Cu(111) contact on Tl2PtCl6(111) / r²SCAN+rVV10 with HSE06 band edges (remark: this method failed a lab check: a barrier's change between two metals on one substrate) / electron barrier: 0.68 eV / hole barrier: 1.88 eV
c-BN(110) contacted by IrSn / r²SCAN with HSE06 band edges (remark: this method failed its lab check) / electron barrier: 1.53 eV / hole barrier: 4.25 eV
Cmcm CaAg(111) on Cmc21 Mg2PN3(100) / r²SCAN+rVV10 with HSE06 band edges (remark: this method failed a lab check: a barrier's change between two metals on one substrate) / electron barrier: 2.46 eV / hole barrier: 2.69 eV
Si(100) contacted by AuCu / r²SCAN with HSE06 band edges (remark: this method failed its lab check) / electron barrier: 0.64 eV / hole barrier: 0.48 eV
GaP(100) contacted by PtGe2 / r²SCAN with HSE06 band edges (remark: this method failed a lab check: a barrier's change between two contacts on one III–V crystal; this method failed a lab check: a barrier's change between two nitrides or other such compounds on Si or Ge) / electron barrier: 1.45 eV / hole barrier: 0.79 eV
Ta2C(01-11) contact on Si3Ge(112) [diamond structure (110)] / r²SCAN+rVV10 with HSE06 band edges (remark: this method failed a lab check: a barrier's change between two metals on one substrate) / electron barrier: 0.37 eV / hole barrier: 0.46 eV
Mo-for-Ti substitution at the TiSi2(111)/Si(001) interface, TiSi2 in the C54 phase, 1.12×10¹⁴/cm² / DFT-HSE06 (remark: an idealized interface; the same calculation in r2SCAN failed its lab check) / electron barrier: 0.46 eV / hole barrier: 0.69 eV
ZnSe(001) contacted by HfAl3 / r²SCAN with HSE06 band edges (remark: this method failed its lab check) / electron barrier: 0.59 eV / hole barrier: 1.70 eV
Ge in place of Si at the interface of CoSi2(001) on Si(001), with half a plane of Co, 1.69×10¹⁴ per cm² / DFT-HSE06 (remark: an idealized interface; the same calculation in r2SCAN failed its lab check) / electron barrier: 0.80 eV / hole barrier: 0.36 eV
Cd(0001) on YAlO3(100) / r²SCAN+rVV10 with HSE06 band edges / electron barrier: 3.08 eV
Si(100) contacted by Zr2Ga / r²SCAN with HSE06 band edges (remark: this method failed its lab check) / electron barrier: 0.42 eV / hole barrier: 0.70 eV
Cu3Au(111) on ZnF2(110) (rutile structure) / r²SCAN+rVV10 with HSE06 band edges / electron barrier: 1.43 eV
Pd(001) on baddeleyite-type ZrO2(−111) / r²SCAN+rVV10 with HSE06 band edges / electron barrier: 2.13 eV
Yb on BeTe(001) / r²SCAN with HSE06 band edges (remark: this method failed a lab check: a barrier's change between two contacts on one III–V crystal; this method failed a lab check: a barrier's change between two nitrides or other such compounds on Si or Ge) / electron barrier: 0.67 eV / hole barrier: 1.74 eV
Al(111) on Li2O(111) / r²SCAN+rVV10 with HSE06 band edges / electron barrier: 4.90 eV
c-BN(110) contacted by ScAg4 / r²SCAN with HSE06 band edges (remark: this method failed its lab check) / electron barrier: 2.43 eV / hole barrier: 3.35 eV
AlGaN2(10-10) contacted by TaRu / r²SCAN with HSE06 band edges (remark: this method failed its lab check) / electron barrier: 1.55 eV / hole barrier: 2.64 eV
InAlP2(001) contacted by CaAl2 / r²SCAN with HSE06 band edges (remark: this method failed its lab check) / electron barrier: 0.73 eV / hole barrier: 1.50 eV
Bi(0001) on LiNbO3(11−20) / r²SCAN+rVV10 with HSE06 band edges / electron barrier: 1.13 eV
R3m NiS(02-21) on P213 RuSi(110) / r²SCAN+rVV10 with HSE06 band edges (remark: this method failed a lab check: a barrier's change between two metals on one substrate) / electron barrier: 0.39 eV / hole barrier: 0.30 eV
P4132 Ta3Al2C(100) on I-42m Zr3GeO8(001) / r²SCAN+rVV10 with HSE06 band edges (remark: this method failed a lab check: a barrier's change between two metals on one substrate) / electron barrier: 1.21 eV / hole barrier: 4.51 eV
NdHg(110) contact on GeSe(001) / r²SCAN+rVV10 with HSE06 band edges (remark: this method failed a lab check: a barrier's change between two metals on one substrate; 4f levels left out) / electron barrier: 0.52 eV / hole barrier: 0.82 eV
cubic TaN(100) contact on trigonal Si3N4(10-10) / r²SCAN+rVV10 with HSE06 band edges (remark: this method failed a lab check: a barrier's change between two metals on one substrate) / electron barrier: 3.56 eV / hole barrier: 2.58 eV
Ag(111) on AlF3(11−20) (rhombohedral trifluoride structure) / r²SCAN+rVV10 with HSE06 band edges / electron barrier: 1.43 eV